compound; space group; case; functional; remark; result
a-SiC:H with 42 at.% H (modeled as Si₄₀C₄₄H₆₀); -; reaction Si-Si + H2O → Si-OH + H-Si of one molecule with one Si-Si bond, for a typical Si–Si bond of 2.41 Å, with 3 C and 1 Si neighbors on the attacked atom and 3 C and 1 Si on the leaving atom, whose other bonds make angles of 100°, 104° and 118° with this bond; r2SCAN on r2SCAN+rVV10 geometries; "not checked against measurements; the glass is a bond-switching model"; reactant complex energy with respect to the isolated molecule and the empty glass 0.16 eV
alpha-Ga₂O₃; No. 167; F atom occupying an O lattice site, +1 charge state, excluding phonon scattering by free carriers, isotropic average; r2SCAN + T-matrix and Boltzmann transport; "this method missed its lab check on dopants that give free carriers; the defect's scattering is probably a little low"; defect concentration for a 10% reduction in lattice thermal conductivity at 300 K 3.7e+20 cm^-3
AlN; -; Al vacancy defect paired with H at an interstitial site, charge +1, spin 3/2, about Cs symmetry, nucleus: Al with 4 N at 1.87 to 1.89 Å, 1.89 Å from the atom with the most spin, mean of 2 alike; PBEsol on HSE06 geometries; "a state with opposed spins is lower; the ground state is unsure"; "aluminum-27 nuclear quadrupole coupling eQV_zz/h 3.99 MHz; atomic spin population (Voronoi partitioning) 0.002 electrons"
monoclinic HfO2; P21/c; vacancy of Hf, charge -1, spin 1/2, about C1 symmetry, nucleus: O with 3 Hf at 2.06 to 2.09 Å, 2.89 Å from the atom with the most spin; DD-PBE0 on HSE06 geometries; the state is in doubt; "Fermi contact hyperfine coupling a_iso of ¹⁷O -3.60 MHz; oxygen-17 anisotropic hyperfine constant b, defined by A∥ = a + 2b -2.56 MHz; eQV_zz/h at the ¹⁷O nucleus 0.74 MHz; atomic spin population (Voronoi partitioning) 0.013 electrons"
OH-terminated amorphous TiO₂ (4.1 OH nm⁻²); -; (cyclopentadienyl)trimethoxohafnium adsorbed, 1.46 nm² supercell; HSE06-D3(BJ)//r2SCAN+rVV10; "not checked against measurements; one patch of a glass that a learned potential made"; ΔE_ads for the molecularly adsorbed state (negative = stable) -2.25 eV
Si₃N₄ with an amorphous structure; -; reaction Si-N + HF → Si-F + H-N of one molecule with one Si-N bond, one bond selected for low E_TS, r = 1.78 Å, CN(attacked Si) = 4 N, CN(leaving N) = 3 Si, θ(Si–N–Si) = 116° and 125° relative to the bond; PBE0-D3(BJ) on r2SCAN+rVV10 geometries; "the same calculation in r2SCAN+rVV10 missed its lab check on reaction energies; a learned potential made the glass; the attacked bond doesn't fully break"; reaction energy relative to the gas-phase molecule and the pristine glass (negative = exothermic) -0.34 eV
Mo(110)-(2×1) with 0.5 ML of O in threefold hollow sites; -; "Si atom (in C3H9Si; bonded to 3 C, and to O of the surface) of reacted SiMe3(OMe) (split into C3H9Si (on O) and CH3O (on Mo)), θ = 0.89 nm⁻²"; r2SCAN ΔSCF on r2SCAN+rVV10 geometries; "not checked against measurements; other products may be lower"; "core-level Si 2p3/2 binding-energy shift (relative to Si bonded to O and 3 C in gaseous SiMe3(OMe), after adding the adsorbate-free surface's work function) -0.13 eV; initial-state part of the Si 2p3/2 shift (relative to Si bonded to O and 3 C in gaseous SiMe3(OMe), after adding the adsorbate-free surface's work function) 1.70 eV; final-state (screening) part of the Si 2p3/2 shift (relative to Si bonded to O and 3 C in gaseous SiMe3(OMe), after adding the adsorbate-free surface's work function) -1.83 eV"
interstitial H near the interface of amorphous SiO2 on amorphous InGaZnO4 (model 2); -; 5.1 Å into the amorphous InGaZnO4 from interface 2, bonded to 1 O at charge +1, bonded to 1 Ga at charge -1; TASK; "one site in one model; shallow levels aren't counted"; Fermi-level-independent charge state in the band gap of amorphous InGaZnO₄ 1 e
gas-phase reaction e + HfCl₃(OH) → OH⁺ + HfCl₃ + 2e; -; -; PBE0-D3(BJ)//ωB97X-D3(BJ); not checked against measurements; 0 K thermochemical threshold energy 18.58 eV
bare Rh(111); -; "surface Rh atom (bonded to 9 Rh, and to O of the adsorbate; 0.1 Å above the adsorbate-free surface's top heavy atom) beside intact adsorbed EtOH, coverage 1.01 per nm²"; PBEsol ΔSCF on r2SCAN+rVV10 geometries; -; "binding energy E_b of the rhodium 3d5/2 level with respect to the Fermi energy after calibration to one experimental line 307.01 eV; E_B(Rh 3d5/2) − E_B(substrate Rh 3d5/2) -0.21 eV"
single Cu adatom atop a coherently strained Ru monolayer on Cu(111); -; -; RPBE; "not checked against measurements; the adatom is metastable, as it's lower once it enters or rearranges the surface; the adatom is partly embedded, or the surface buckles under it; the program warned about an electronic state; the added element's arrangement is assumed"; hopping barrier along the easiest diffusion direction 0.133 eV
amorphous mixed oxide of indium, gallium and zinc in the atomic proportions 1:1:4; -; O atom (bonded to 4 Zn at 1.93 to 2.13 Å), quenched sample no. 2, free of defects; HSE06 on r2SCAN geometries; "such values missed their lab check; a learned potential made the glass"; C_Q (e²qQ/h) of ¹⁷O -2.21 MHz
dried a-SiO₂ slab with a free OH coverage of 1.4 nm⁻² and strained Si exposed at the surface; -; N atom (bonded to 2 C and Si, and to Si of the surface) of intact adsorbed SiMe2(NMe2)2, θ = 0.69 nm⁻²; HSE06 ΔSCF on r2SCAN+rVV10 geometries; "its lab check passed, but had no case like this; one small patch, and a learned potential made the glass; the surface is metastable, as it has a lower form"; N 1s XPS peak position on a binding-energy scale zeroed at the adsorbate-free surface's vacuum level and calibrated with one measured line 406.15 eV
AlMeCl2 adsorbed on Si(100)-(2×1), with one H on each dimer atom; -; molecular adsorption, coverage 0.85 nm⁻²; rev-vdW-DF2//r2SCAN+rVV10; "not checked against measurements; counts from the monomer, though the vapour can be largely dimers"; energy of adsorption, negative when adsorption is favorable -0.63 eV
pair of neutral P and Cr atoms in vacuum; -; lowest electronic state found, relative to the separated-atom limit; scalar-relativistic MP2; not checked against measurements; "interatomic potential at 1.2 Å 24.79 eV; interatomic potential at 1.3 Å 15.85 eV; interatomic potential at 1.4 Å 9.523 eV; interatomic potential at 1.5 Å 4.854 eV; interatomic potential at 1.6 Å 3.163 eV; interatomic potential at 1.8 Å -0.048 eV"
sodium- and indium-codoped wurtzite ZnO, with 4.17% and 4.17% of cation sites occupied, respectively; -; zero external stress, random alloy modelled by one Zn₄₄Na₂In₂O₄₈ SQS; r2SCAN; the same calculation in r2SCAN+rVV10 missed its lab check; "ε_∞ perpendicular to c 4.35; electronic contribution-only relative permittivity ε_∞,33, 3 ∥ c 4.40"
InGaZnO₄; No. 10; Ga-on-Zn antisite paired with the O self-interstitial, Ga and Zn ordered in rows, charge -1, on the O site with 2 Ga at 1.89 to 1.90 Å and 2 Zn at 1.99 to 2.34 Å, atom: Ga with 6 O at 1.82 to 2.30 Å, part of the defect; PBEsol ΔSCF on r2SCAN geometries; such values missed their lab check, which had only other elements; ΔBE(Ga 2p) vs. defect-free bulk -1.07 eV
an O vacancy with added F near the interface of amorphous HfO2 on amorphous InGa3Zn2O8; -; 6.3 Å into the amorphous InGa3Zn2O8 from interface 1; HISS; "one site in one model; shallow levels aren't counted; includes a wider rearrangement of the stack"; Fermi-level-independent charge state in the band gap of amorphous InGa₃Zn₂O₈ 1 e
the reactant complex of the gas-phase abstraction PtCl2(CO)2 + CH3 → PtCl(CO)2 + CH3Cl; -; doublet; ωB97X-D3(BJ); -; "length of the Pt–Cl bond that is cleaved in the reaction 2.30 angstrom; Mayer bond order for the platinum–chlorine bond that undergoes cleavage in the reaction 0.80; r_C–Cl (bond formed during the reaction) 3.02 angstrom; Mayer bond order for the carbon–chlorine bond established in the course of the reaction 0.04"
gas-phase ligand exchange Al(CH3CH(CH3)O)(CH3)2 + AlH3 → AlH(CH3)2 + AlH2(CH3CH(CH3)O); -; -; collision-limit rate theory on ωB97M-V//ωB97X-D3(BJ); "not checked against measurements; no saddle was found, and the real rate may be far lower; the pair may be trapped as a complex"; "upper bound on log10(reaction probability per collision) at 100 °C (high-pressure limit) -0.2; upper bound on log10(reaction probability per collision) at 200 °C (high-pressure limit) -0.1; upper bound on log10(reaction probability per collision) at 300 °C (high-pressure limit) -0.1; upper bound on log10(reaction probability per collision) at 400 °C (high-pressure limit) -0.1"
wurtzite AlN with Be on 8.33% of the cation sites and O on 8.33% of the anion sites; -; zero external stress, random alloy modelled by one Al₄₄Be₄N₄₄O₄ SQS; r2SCAN+rVV10; -; longitudinal bulk acoustic wave velocity along the c axis, open circuit 11.19 km/s
Rh₂Si; No. 62; Si self-interstitial, Si-Si dumbbell interstitial at an Si site, most stable configuration found; r2SCAN + dilute-defect thermodynamics with r2SCAN vibrations; not checked against measurements; "log10 c_eq (per lattice site) at 400 °C, stoichiometric composition -28.1; log₁₀ of the thermal-equilibrium defect concentration per lattice site at 400 °C for an 0.2 at.% Rh excess -33.4; log₁₀ of the thermal-equilibrium defect concentration per lattice site at 400 °C for an 0.2 at.% Si excess -17.7"
single Sn adatom on hydroxylated α-Al2O3(0001), with 15.3 bridging OH per nm²; -; no reaction with the surface; PBEsol; "the same calculation in r2SCAN+rVV10 missed its lab check; the program warned about an electronic state"; E_b = E_slab + E_atom − E_slab+atom 1.24 eV
Mo₂BC; No. 63; r²SCAN meta-GGA geometry, axes labelled b, a, c from longest to shortest; HSE06 + Boltzmann transport with a constant relaxation time; "the same calculation in r2SCAN missed its lab check on Hall coefficients for a constant mean free path; the lattice has imaginary phonons at 295 K in one or more functionals; so anisotropic that a polycrystal's value can lie far from the mean"; "ordinary R_H (B ∥ a, B → 0, 295 K) -1.92 ×10⁻¹⁰ m³/C; ordinary Hall effect (OHE) coefficient in a weak b-axis magnetic field at 295 K (negative for electrons) -1.33 ×10⁻¹⁰ m³/C; low-field ordinary R_H (295 K, H ∥ c) -2.67 ×10⁻¹⁰ m³/C; ordinary R_H at 295 K (low-field limit, directional average, negative if electron-like) -1.98 ×10⁻¹⁰ m³/C"